Simulation summary

Crystal & Space group & Case & Method & Remark & Result \\
\hline
gaseous TaEtCl⁺ & - & triplet, rearranged, cation of: chloro(ethyl)tantalum & ωB97M-V//ωB97X-D3(BJ) & the singlet is spin-contaminated, so the true gap is probably about twice this & relative electronic energy of the singlet (triplet = 0) 0.10 eV \\
free pair of neutral scandium and tantalum atoms & - & zero of energy at infinitely separated atoms, lowest electronic state obtained & scalar-relativistic PBE0 & not checked against measurements; lacks spin-orbit coupling, which matters here & pair interaction energy at an interatomic distance of 1.6 Å 5.624 eV; pair interaction energy at an interatomic distance of 1.8 Å 0.548 eV; pair interaction energy at an interatomic distance of 2 Å -1.177 eV; pair interaction energy at an interatomic distance of 2.2 Å -1.502 eV \\
c-BN & - & C incorporated on the B sublattice, charge -1, atom: C with 3 N at 1.48 to 1.49 Å and 1 B at 1.61 Å, part of the defect & r2SCAN meta-GGA & - & ground-state Bader charge of C 0.45 e \\
gas-phase reaction PbEt2 → PbEt + Et & - & - & a collision-limit estimate on ωB97M(2)//PBE0-D3(BJ) & not checked against measurements & upper-bound log10 k(p→∞) at 200 °C, with k in s⁻¹ 1.2; upper-bound log10 k(p→∞) at 300 °C, with k in s⁻¹ 4.4; upper-bound log10 k(p→∞) at 400 °C, with k in s⁻¹ 6.7 \\
amorphous MoO$_{3}$ with 4.1 × 10¹⁴ OH/cm² (model of Mo native oxide) & - & reaction O-[C6H11]* + MoO2Cl2 → O-MoO2Cl* + [C6H11]Cl at a full inhibitor layer of 3-hexyne (bound by hexyne + H* → C6H11*; 2.7 per nm²), less one molecule per cell,, 1.46 nm² supercell, gas pressure 10 Pa & transition-state theory on rev-vdW-DF2//r2SCAN+rVV10 & not checked against measurements; an unconfirmed saddle; one patch of a glass that a learned potential made; with estimated vibrations & log10 of the net rate per site in s⁻¹ at 250 °C, ignoring competing reactions -15.8; log10 of the net rate per site in s⁻¹ at 400 °C, ignoring competing reactions -12.5; log10 of the net rate per site in s⁻¹ at 550 °C, ignoring competing reactions -10.4 \\
the reaction Mo(Cp)* → Mo* + (Cp)* on Si-terminated hexagonal MoSi2(10-11) & - & - & RPBE//rev-vdW-DF2 & only an estimate, as no saddle converged & activation barrier relative to the adsorbed reactant 2.64 eV \\
gaseous BH2(SiH3) & - & name: (silyl)borane & CCSD(T)//ωB97X-D3(BJ) & not checked against measurements & ionisation energy (vertical) 10.95 eV; adiabatic ionization energy 9.63 eV; electron affinity (vertical) 0.53 eV; electron affinity (adiabatic) 0.79 eV; vertical detachment energy of the anion 0.90 eV \\
gaseous ClF4 & - & name: chlorine tetrafluoride & ωB97X-D3(BJ) & - & ZPE 0.257 eV; lowest harmonic frequency 160 1/cm; highest harmonic frequency ω$_{max}$ 666 1/cm \\
near-interface oxygen vacancy in a-Al$_{2}$O$_{3}$/a-InGaZnO$_{4}$ & - & 2.0 Å into the amorphous Al2O3 from interface 2, total charge 0, reaction: the O vacancy + H2 → 2 H on its cations & HISS & one path at one site in one model; may include a change elsewhere in the stack; not checked against measurements & energy of the reaction-path end point relative to the neutral site and H$_{2}$ at infinite separation -0.40 eV \\
NH$_{3}$⁺ + SnH$_{2}$ + 2e⁻ fragmentation channel of gas-phase SnH$_{2}$(NH$_{3}$) under electron impact & - & - & ωB97M-V//ωB97X-D3(BJ) & not checked against measurements & thermodynamic energy threshold E$_{thr}$ at 0 K 10.91 eV \\
methylated amorphous SiO$_{2}$ as a model for SiOCH, with 2.8 Si–CH$_{3}$ nm⁻² and 1.4 OH nm⁻² & - & reaction O-H* + Hf(NMe2)4 → O-Hf(NMe2)3* + HNMe2 (Hf(NMe2)4 = tetrakis(dimethylamido)hafnium) at a full inhibitor layer of (dimethylamino)trimethylsilane (bound by SiMe3(NMe2) + H* → SiC3H9* + C2H7N; 0.7 per nm²), surface cell area 1.45 nm² & rev-vdW-DF2//r2SCAN+rVV10 & not checked against measurements; one patch of a glass that a learned potential made; the slab may have a lower form; the top may be a constrained point on the way into the layer & apparent barrier (transition state vs. separated reactants) -0.18 eV \\
amorphous HfO2 & - & reaction Hf-O + H2O → Hf-OH + H-O of one molecule with one Hf-O bond, at one 2.08 Å bond picked for a low transition state, with the attacked Hf bonded to 6 O, and the leaving O to 3 Hf at angles of 106° and 147° to the bond & r2SCAN on r2SCAN+rVV10 geometries & the same calculation in r2SCAN+rVV10 missed its lab check on reaction energies; a learned potential made the glass; other bonds change too; the search is unsure in glasses with a metal; the attacked bond doesn't fully break & ΔE$_{r}$ with respect to the isolated gas molecule and the empty glass host (exothermic if < 0) -0.57 eV \\
substitutional nitrogen impurity (N_O) in amorphous In-Ga-Zn-O of composition In:Ga:Zn = 1:1:2 & - & charge -1, as a nitride ion, with N bonded to Zn at 1.94 Å, Zn at 1.94 Å, In at 2.11 Å, In at 2.19 Å & r2SCAN meta-GGA & a learned potential made the glass & highest harmonic frequency from a partial Hessian of the defect atoms only 651 1/cm; Bader charge of that N -1.51 e \\
surface dissociation step C$_{2}$H$_{2}$(ad) → 2 CH(ad) on IrAl(110), Al/Ir termination & - & - & r2SCAN+rVV10//rev-vdW-DF2 & the same calculation in rev-vdW-DF2 missed its lab check & activation barrier relative to the adsorbed reactant 2.07 eV; transition-state energy referenced to the vapor-phase reactant -1.03 eV \\
amorphous phase of In-Ga-Zn-O with 1:3:2 cation stoichiometry & - & O atom (bonded to 1 Ga and 3 Zn; 3.13 Å from the defect) at an O vacancy (charge +2; the missing O was bonded to 1 In, 1 Ga and 2 Zn; nearest metals In at 2.4 Å, Zn at 2.5 Å, Zn at 2.8 Å, Ga at 3.0 Å and Ga at 3.3 Å) & HSE06 on r2SCAN geometries & such values missed their lab check; a learned potential made the glass & NQCC C_Q for ¹⁷O -3.09 MHz \\
monoclinic InGaZnO$_{4}$ & P2/m, #10 & Sb incorporated on the Ga sublattice, no cation disorder, lowest-energy defect geometry at each charge & r2SCAN meta-GGA & not checked against measurements & min eig(P$_{ij}$), elastic dipole tensor, q = +2, E$_{F}$ − E$_{VBM}$ = 0 (positive for expansion) 8.0 eV; middle eigenvalue of the elastic dipole tensor, charge state +2, E$_{F}$ at the valence band maximum (positive for lattice expansion) 11.6 eV; P$_{1}$ in the +2 charge state for E$_{F}$ = E$_{v}$ (elastic dipole principal values ordered P$_{1}$ ≥ P$_{2}$ ≥ P$_{3}$, positive for dilatation of the crystal) 19.4 eV \\
interstitial Sn in organosilicate glass (SiCOH) with a CH3/Si ratio of 2/3 & - & q = 0 e, averaged over the simulation cells & r2SCAN+rVV10 on r2SCAN geometries & not checked against measurements; the glass is a bond-switching model & E$_{m}$ (10 Å, from lowest-energy site) 2.14 eV \\
dimerized Si(100) (2×1) with one Si-H bond on every dimer atom vs. a-SiO$_{2}$ with [OH] = 4.1 nm⁻² & - & initial uptake of B2H6 with no inhibitor, precursor gas at 10 Pa & transition-state theory on ωB97M-V//r2SCAN+rVV10 (no better than guessing on published processes) & r2SCAN+rVV10 missed its lab check on sticking probabilities; first steps on ideal surfaces, not a film's selectivity; one patch of a glass that a learned potential made; the slab has a lower form; this approach missed its lab check on selectivity; uptake on H-terminated Si may be too low & base-10 logarithm of the ratio of uptake rates on H-passivated Si versus SiO$_{2}$ at 400 °C -5.3; base-10 logarithm of the ratio of uptake rates on H-passivated Si versus SiO$_{2}$ at 500 °C -4.4; base-10 logarithm of the ratio of uptake rates on H-passivated Si versus SiO$_{2}$ at 600 °C -3.7 \\
wurtzite AlN:Mg,Zr (12.5 cation% Mg, 12.5 cation% Zr, substituted as whole cation columns along c) & - & supercell of Al$_{36}$Mg$_{6}$Zr$_{6}$N$_{48}$, σ$_{ij}$ = 0 for all components & DFT (PBEsol) & the same calculation in r2SCAN+rVV10 missed its lab check & high-frequency dielectric constant perpendicular to the c axis 5.11; ε$_{∞}$,∥ 5.36 \\
β-Si$_{3}$N$_{4}$(0001) surface with 6.0 NH$_{2}$ and 6.0 NH groups per nm² & - & etch step (*N)2(*NH)Si(NH2) + HF(g) + NH3(g) → (*N)2(*NH)SiF + NH3(g) + NH3(g) (HF replacing NH2, with NH3 as the proton's relay), 1.50 nm² supercell & r2SCAN+rVV10 & - & zero-point correction to the co-adsorption energy of both molecules before reaction 0.17 eV; ΔZPE of reaction (separated reactants → separated products) 0.03 eV \\
CH$_{3}$CH(CH$_{3}$)CH$_{3}$* on γ-TiAl(110) with Al termination & - & - & detailed balance with unit sticking on rev-vdW-DF2 & this method missed its lab check on binding energies & base-10 logarithm of the desorption rate constant in s⁻¹ at 200 °C 12.0; base-10 logarithm of the desorption rate constant in s⁻¹ at 300 °C 12.4; base-10 logarithm of the desorption rate constant in s⁻¹ at 400 °C 12.7 \\
bare W(110) surface & - & C atom (in C5O5W; bonded to O and W, and to 3 W of the surface; C-O 1.38 Å, C-W 2.25 Å, C-surface W 2.09 to 2.27 Å) of reacted W(CO)6 (split into C5O5W (on W) and CO (on W)), surface concentration Γ = 0.88 nm⁻² & RPBE ΔSCF on r2SCAN+rVV10 geometries & its lab check passed, but had no case like this; other products may be lower & C 1s core-electron binding energy (CEBE) from E$_{F}$ on a scale anchored to one measured line 284.40 eV \\
gas-phase electron–ZrF$_{4}$ collision process yielding the ZrF$_{3}$⁺ fragment ion, a neutral F atom and 2 free electrons & - & - & CCSD(T)//ωB97X-D3(BJ) & not checked against measurements & thermodynamic energy threshold E$_{thr}$ at 0 K 14.69 eV \\
fluorinated hexagonal La2O3(0001), with 15.0 F per nm² & - & band of the La-F stretch of F bonded to three La (one mode per cell), 1.2 nm² cell & DFT (PBEsol) & not checked against measurements; one of several forms of this termination; less sure, as it couples to atoms that were held & surface-normal component of the infrared intensity per cell 17 km/mol \\